Calculated properties

bare Mo(110), surface Mo atom (bonded to 10 Mo, and to O of the adsorbate; 0.1 Å above the adsorbate-free surface's top heavy atom; one of 2 alike) beside the adsorbed product of the step OMe* → O* + CH3* (earlier: OMe is adsorbed alone), coverage 0.89 per nm² by r2SCAN+rVV10 (remark: the product may have lower forms) -> d_min(Mo–Mo) 2.70 Å, max. Mo-Mo bond distance 3.14 Å, d(Mo–O_ads) 2.03 Å